DFT results

rhombohedral ordered Hg0.2Cd0.8Te in R3m; AMSET without the carriers' screening of phonons (r2SCAN's bands fitted to HSE06's, with spin-orbit coupling); μ_p at 600 K from AMSET: 24 cm²/(V s); (S²σ)_max for hole doping (AMSET, T = 600 K): 5.5 μW/(cm K²); AMSET-predicted Seebeck coefficient α at n_h = 10¹⁹ cm⁻³ and T = 600 K: 321 μV K⁻¹; dimensionless figure of merit at 600 K, optimized over hole concentration, for an assumed phonon thermal conductivity: 0.28; AMSET-calculated p-type mobility at 600 K along the axis with the second-highest mobility: 31 cm²/(V s); intrinsic hole–polar-phonon scattering rate at 600 K: 124.1 per ps
Ba3SeO6 in R-3; r2SCAN; compression modulus: 106 GPa
orthorhombic Ca2IrPdP2 in Pmc21; r2SCAN; magnetization M: 0.00 μB per atom
monoclinic Li8CdTl3 in Cm; the bands' velocities (r2SCAN, with PBEsol's spin-orbit correction); r2SCAN plasma energy including any spin-orbit correction: 4.68 eV
ScNbB3 in Cmcm; r2SCAN; density: 5.38 g/cc; E_compound − E_competing phases: 26 meV atom⁻¹; crystal binding energy relative to isolated atoms: 6.67 eV per atom; electronic DOS g(E_F): 0.29 per eV per atom
tetragonal Al2BiP in I-42d; HSE06+D3; calculated min. direct gap: 1.41 eV; calculated electronic band gap E_g with SOC included: 1.12 eV; density: 4.99 g/cc; E_compound − E_competing phases: 83 meV atom⁻¹
half-Heusler LiAuSb; r2SCAN; magnetization M: 0.00 μB per atom
tetragonal Cu2BeGeTe4 in I-4; r2SCAN; lattice thermal conductivity along the most conductive direction at 300 K (BTE, r2SCAN): 11.91 W/(m K)
monoclinic NbVO4 in C2/m; r2SCAN+U; compression modulus: 178 GPa
trigonal Ba3MnTa2O9 in P-3m1; r2SCAN; density: 7.68 g/cc; E_compound − E_competing phases: -52 meV atom⁻¹; crystal binding energy relative to isolated atoms: 6.55 eV per atom [observed: density 7.709 g/cm³ (perovskite, theoretical density from lattice constants)]
(001)-oriented orthorhombic WFeB surface in Pnma; r2SCAN; workfunction: 4.28 eV
InGaAsP in R3m; r2SCAN+rVV10; E_compound − E_competing phases: 43 meV atom⁻¹; crystal binding energy relative to isolated atoms: 3.47 eV per atom
CaMg14ZnO16 in I4/mmm; Boltzmann equation in r2SCAN; ratio of κ_L in the most conductive direction to that in the least conductive at 300 K (Boltzmann transport, r²SCAN): 1.01; smallest principal value of the lattice thermal conductivity tensor at 300 K from the Boltzmann transport equation with r²SCAN: 17.11 W/(m K); mean relative spectral width of the phonon modes at 300 K from Boltzmann transport theory at the r²SCAN level: 1.05 %; lattice thermal conductivity (κ_xx + κ_yy + κ_zz)/3 at 300 K (r2SCAN, BTE): 17.17 W/(m K); isotropically averaged lattice contribution to the thermal conductivity for a crystallite size of 20 nm at 300 K (DFT, r2SCAN): 5.58 W/(m K)
tetragonal Hf4TiN4 in I4/m; PBEsol; shear modulus of elasticity: 133 GPa; Young modulus: 335 GPa
triclinic MgMnB2O5 in P-1; r2SCAN+U; shear modulus of elasticity: 52 GPa; Young modulus: 138 GPa
orthorhombic Sc5Pd4Si6 in Immm; linear response in r2SCAN; electron-phonon interaction constant λ: 0.21
orthorhombic BaPd3Ge in Imma; PBEsol; ω_log: 9.9 meV; twice the first moment of the Eliashberg function α²F(ω): 61 meV²
cubic Y4IrAg in F-43m; r2SCAN; magnetization M: 0.00 μB per atom
cubic Ti3Zn2O in P4132; r2SCAN+rVV10, with independent particles; film k at 193 nm: 1.80; film refractive index at 193 nm: 1.19
rhombohedral MgIn2N2 in R-3m; r2SCAN's bands fitted to HSE06's (with spin-orbit coupling); E_g used (HSE06+SOC): 1.04 eV
orthorhombic Ca2CuO3 in Immm; Boltzmann equation in r2SCAN+U; off-diagonal share of the phonon thermal conductivity at 300 K in an r2SCAN+U BTE calculation: 3.74 %; mean relative phonon linewidth at 300 K (BTE, r2SCAN+U): 2.09 %
hexagonal Ta5N6 in P63/mcm; r2SCAN; minimum eigenvalue of the electron-phonon resistivity tensor ρ_e-ph at 300 K: 112.57 μΩ cm
orthorhombic K2MgTe2 in Ibam; r2SCAN+rVV10; aa component of the lattice thermal conductivity tensor at 300 K (BTE with r2SCAN force constants): 0.84 W/(m K); lattice thermal conductivity along the b axis at 300 K (BTE, r2SCAN): 0.57 W/(m K); c-axis lattice thermal conductivity at 300 K from the Boltzmann transport equation with r2SCAN: 1.35 W/(m K); phonon mean free path at 50% cumulative lattice thermal conductivity at 300 K (BTE, r2SCAN): 14.5 nm; κ_L (avg., isotopically pure, 300 K, r2SCAN-BTE): 0.94 W/(m K); four-phonon (4ph) share of scattering among the phonons responsible for heat transport at 300 K from the Peierls–Boltzmann equation in r2SCAN: 15.6 %
(211)-oriented cubic HfTaTc2 surface in Fm-3m; r2SCAN; surface energy γ: 3.05 J/m2